{"formula": "amorphous SiO₂ with 4.1 OH/nm²", "case": "reaction O-H* + RuO4 → O-RuO3(OH)* at a full inhibitor layer of 1,2,4-triazole (bound by triazole + OH* → C2H2N3* + H2O; 3.4 per nm²), at a gas pressure of 10 Pa, in a 1.45 nm² simulation cell", "xc": "transition-state theory on r2SCAN+rVV10", "remark": "not checked against measurements; an unconfirmed saddle; one patch of a glass that a learned potential made; the product can fall back, so it assumes a further step that takes 1 s; the slab has a lower form; with estimated vibrations", "log10 of the net turnover frequency in s⁻¹ at 150 °C, neglecting competing reactions": -27.6, "log10 of the net turnover frequency in s⁻¹ at 250 °C, neglecting competing reactions": -24.6, "log10 of the net turnover frequency in s⁻¹ at 350 °C, neglecting competing reactions": -22.6}
{"formula": "amorphous Si₃N₄ surface with 4.3 NH₂ and 4.3 NH groups per nm² after WCl₅ reacts with N-H* to form N-WCl₄* and release HCl", "case": "reaction WCl4* + H2 → WHCl3* + HCl, at a gas pressure of 10 Pa, in a 1.16 nm² simulation cell", "xc": "transition-state theory on optB88-vdW//r2SCAN+rVV10", "remark": "not checked against measurements; its edge-sharing tetrahedra may be unusually reactive; one patch of a glass that a learned potential made; the slab has a lower form", "log10 of the net turnover frequency in s⁻¹ at 150 °C, neglecting competing reactions": -11.6, "log10 of the net turnover frequency in s⁻¹ at 250 °C, neglecting competing reactions": -8.9, "log10 of the net turnover frequency in s⁻¹ at 350 °C, neglecting competing reactions": -7.1, "log10 of the net turnover frequency in s⁻¹ at 450 °C, neglecting competing reactions": -5.8}